When CaIr3Si7 (R-3c) is calculated with DFT-r2SCAN, the principal component of the electric field gradient at the calcium site is 1.84 ×10²¹ V/m², the Ca-site field-gradient asymmetry parameter is 0.00, the magnitude of the Ca quadrupole coupling constant is 1.82 MHz and the highest pure quadrupole resonance frequency of calcium is 0.389 MHz.
When ZrCoP (Pnma) is calculated with DFT-r2SCAN, the principal component of the electric field gradient at the zirconium site is -3.81 ×10²¹ V/m², the Zr-site field-gradient asymmetry parameter is 0.13, the magnitude of the Zr quadrupole coupling constant is 16.2 MHz, the highest pure quadrupole resonance frequency of zirconium is 4.85 MHz, the principal component of the electric field gradient at the cobalt site is 1.95 ×10²¹ V/m² and the Co-site field-gradient asymmetry parameter is 0.29.
When FrCoTaO₂F₄ (No. 5) is calculated with r2SCAN+U, the principal component of the electric field gradient at the cobalt site is 8.37 ×10²¹ V/m², the Co-site field-gradient asymmetry parameter is 0.88, the magnitude of the Co quadrupole coupling constant is 85.1 MHz, the highest pure quadrupole resonance frequency of cobalt is 16.7 MHz, the principal component of the electric field gradient at the tantalum site is 31.8 ×10²¹ V/m² and the Ta-site field-gradient asymmetry parameter is 0.78.
We ran DFT-r2SCAN on MgMnAs (No. 129) and found that its principal component of the electric field gradient at the magnesium site is -1.36 ×10²¹ V/m², its Mg-site field-gradient asymmetry parameter is 0.09, its magnitude of the Mg quadrupole coupling constant is 6.54 MHz, its highest pure quadrupole resonance frequency of magnesium is 1.96 MHz, its principal component of the electric field gradient at the manganese site is 1.88 ×10²¹ V/m² and its Mn-site field-gradient asymmetry parameter is 0.18.
We ran DFT-r2SCAN on Ba₂Pd₆GaB (No. 166) and found that its principal component of the electric field gradient at the barium site is -2.95 ×10²¹ V/m², its Ba-site field-gradient asymmetry parameter is 0.00, its magnitude of the Ba quadrupole coupling constant is 16.8 MHz, its highest pure quadrupole resonance frequency of barium is 8.41 MHz, its principal component of the electric field gradient at the palladium site is -7.51 ×10²¹ V/m² and its Pd-site field-gradient asymmetry parameter is 0.25.
When ScNb5C5 (C2/m) is calculated with DFT-r2SCAN, the principal component of the electric field gradient at the scandium site is 0.67 ×10²¹ V/m², the Sc-site field-gradient asymmetry parameter is 0.01, the magnitude of the Sc quadrupole coupling constant is 3.57 MHz and the highest pure quadrupole resonance frequency of scandium is 0.765 MHz.
We ran DFT-r2SCAN on TaFeCoNi (No. 47) and found that its principal component of the electric field gradient at the cobalt site is 1.84 ×10²¹ V/m², its Co-site field-gradient asymmetry parameter is 0.25, its magnitude of the Co quadrupole coupling constant is 18.7 MHz, its highest pure quadrupole resonance frequency of cobalt is 3.99 MHz, its principal component of the electric field gradient at the nickel site is 1.43 ×10²¹ V/m² and its Ni-site field-gradient asymmetry parameter is 0.75.
We ran r2SCAN+U+rVV10 on CsCdVBr₆ (No. 5) and found that its principal component of the electric field gradient at the vanadium site is 6.78 ×10²¹ V/m², its V-site field-gradient asymmetry parameter is 0.62, its magnitude of the V quadrupole coupling constant is 8.52 MHz and its highest pure quadrupole resonance frequency of vanadium is 1.75 MHz.